Computed values

| Compound | Space group | Case | Method | Result |
|---|---|---|---|---|
| cobaltite (AsCoS) | - | (010) facet, 5.5 Å film | HSEsol | theoretical minimum direct energy gap 1.233 eV |
| BiSbAs2 | Pm | - | r²SCAN | D(E) averaged from about 0.4 eV below to about 0.4 eV above EF 0.125 states/eV per atom |
| InPd₂Zn | P4/mmm, tetragonal | Mg_{In} center, 1 in 8 | HSE | D(E) averaged from about 0.4 eV below to about 0.4 eV above EF 0.308 states/eV per atom |
| permingeatite (Cu₃SbSe₄) | - | Bi_{Sb} center, 1 in 4 | GGA-PBEsol | substitution energy 0.02 eV |